DFT results

Task: estimate the PBEsol result for the (110) surface of Cr2TaW [Fm-3m, #225] (8.6 Å thick film).
Answer: work function 4.79 eV

Task: estimate the r2SCAN result for the (11-20) surface of AlIn2N3 [P-3m1, #164] (6.3 Å thick film).
Answer: surface formation energy 1.70 J/m²